| Compound | Space group | System | Theory | Remark | Result |
|---|---|---|---|---|---|
| Y-Cu-Ga compound YCu$_{3}$Ga$_{2}$ | Cmmm, No. 65 | neutral v$_{Ga}$, calculated in a cell of 36 atoms | LDA | - | D(E) averaged from about 0.4 eV below to about 0.4 eV above E$_{F}$ 0.407 states/eV per atom |
| strontium chromium oxide (Sr$_{2}$CrO$_{3}$) | Immm, No. 71 | - | r2SCAN | doubtful: the gap is so narrow that the bands may be crossed or inverted | calculated energy gap 0.07 eV |
| Li4NpO5 | I4/m | neutral Li interstitial, 30-atom cell, from the pure elements | PBEsol | - | defect formation energy -0.51 eV |
| Ti2MoCr3 | P4/mmm | - | HSE06 | doubtful: a missing or small moment may come from starting with too little spin, or none | D(E) averaged from about 0.4 eV below to about 0.4 eV above E$_{F}$ 1.039 states/eV per atom |
| Ti-Pt compound TiPt | Pnma, No. 62 | (001) slab, 10.9 Å thick film | PBEsol | - | average nearest-neighbor distance ⟨d$_{NN}$⟩ 2.577 Å; geometric slab thickness excluding atomic radii 9.232 Å; min. internuclear distance 2.504 Å |
| Ti$_{2}$Hf$_{2}$S$_{5}$Se$_{3}$ | Pm, No. 6 | Te$_{Se}$ (site 1 of 3), 1 out of 6 | r²SCAN+D3(BJ) | - | substitutional energy 0.88 eV |
| lithium palladium bromide (Li$_{2}$PdBr$_{6}$) | P-31m, No. 162 | neutral Li$_{Br}$, calculated in a cell of 27 atoms | GW (G0W0 from r²SCAN) | - | calculated energy separation between the highest filled and lowest empty states 1.715 eV |
| La-Pd-Ni-Sn compound La$_{3}$Pd$_{2}$NiSn$_{3}$ | P-62m, No. 189 | (10-10) slab, 6.6 Å thick film | r2SCAN | - | D(E) averaged from about 0.2 eV below to about 0.2 eV above E$_{F}$ 0.739 states/eV per atom |
| Sc$_{2}$PSe | R-3m, No. 166 | - | r²SCAN+D3(BJ) | - | D(E) averaged from about 0.4 eV below to about 0.4 eV above E$_{F}$ 0.384 states/eV per atom |
| Rh-Co compound RhCo$_{3}$ | P4/mmm, No. 123 | (110) slab, 5.4 Å thick film | PBEsol | - | surface energy γ 2.76 J/m² |
| Ga$_{3}$B$_{15}$P$_{16}$O$_{2}$ | Cm, No. 8 | intermediate defect pair | LDA | - | D(E) averaged from about 0.4 eV below to about 0.4 eV above E$_{F}$ 0.023 states/eV per atom |
| gallium aluminum phosphide (Ga$_{2}$Al$_{3}$P$_{5}$) | C2, No. 5 | (100) slab, 4.3 Å thick film | r2SCAN | - | surface energy γ 1.24 J/m² |
| ScGeSbTe$_{4}$ | Cm, No. 8 | neutral Cu$_{i}$, pure-element reservoirs, 42-atom supercell | PBEsol | - | defect formation energy 0.01 eV |
| Sr-Cd-La compound Sr$_{3}$Cd$_{4}$La | P4/mmm, No. 123 | - | OFR2 | - | D(E) averaged from about 0.4 eV below to about 0.4 eV above E$_{F}$ 0.820 states/eV per atom |
| tungsten arsenide (W$_{5}$As$_{4}$) | I4/m, No. 87 | - | r2SCAN | - | D(E) averaged from about 0.2 eV below to about 0.2 eV above E$_{F}$ 0.367 states/eV per atom |
| L12 SnNi$_{3}$ | Pm-3m, No. 221 | Zr$_{Sn}$, 1 out of 8 | SCAN+rVV10 | - | D(E) averaged from about 0.4 eV below to about 0.4 eV above E$_{F}$ 0.749 states/eV per atom |
| Nb-Zn-Al compound Nb$_{2}$ZnAl$_{3}$ | P6$_{3}$/mmc, No. 194 | (10-10) slab, 8.9 Å thick film | HSE06 | - | vacuum work function 4.23 eV |
| Ta-Zn-Ga compound TaZn$_{2}$Ga$_{4}$ | I4/mmm, No. 139 | neutral Ga$_{i}$, calculated in a cell of 28 atoms | r²SCAN+D3(BJ)-ATM | - | D(E) averaged from about 0.4 eV below to about 0.4 eV above E$_{F}$ 0.329 states/eV per atom |
| Ir-Co-Ni compound Ir$_{6}$CoNi | C2/m, No. 12 | neutral Co$_{Ir}$ (next to 1 Co, 8 Ir and 3 Ni), pure-element reservoirs, 32-atom supercell | MACE-MPA-0 (machine-learned potential) | - | defect formation energy 0.11 eV |
| Co-Cu-In compound CoCu$_{3}$In$_{6}$ | P3m1, No. 156 | (11-20) slab, 8.9 Å thick film | r2SCAN | - | vacuum work function 4.34 eV |
| Ni-Al compound Ni$_{4}$Al | I4/m, No. 87 | (001) slab, 3.5 Å thick film | r²SCAN+rVV10 | - | D(E) averaged from about 0.2 eV below to about 0.2 eV above E$_{F}$ 1.405 states/eV per atom |
| Hf4MoC5 | R-3m | - | SOGGA11 | doubtful: the cell's symmetry or starting geometry may have kept it from a lower structure | D(E) averaged from about 0.4 eV below to about 0.4 eV above E$_{F}$ 0.205 states/eV per atom |
| Heusler HfPd2Sn | Fm-3m | (110) surface, 11.5 Å film | optB86b-vdW | - | calculated energy gap 0.00 eV |
| RbCsHCl | R3m, No. 160 | - | TASK | - | calculated direct gap E$_{g}$,dir 5.942 eV |